{"formula": "rhombohedral Cs3Rb3MgCl8 (cesium rubidium magnesium chloride)", "sg": "No. 166", "xc": "r2SCAN+rVV10", "effective hole mass parallel to the ab plane [m_0]": 4.7, "hole effective mass along the c axis [m_0]": 3.0}
{"formula": "trigonal Zr2O (zirconium oxide)", "sg": "No. 164", "xc": "r2SCAN", "reflectance at a wavelength of 450 nm [%]": 48, "reflectance at a wavelength of 550 nm [%]": 51, "reflectance at a wavelength of 633 nm [%]": 54, "reflectance at a wavelength of 650 nm [%]": 54}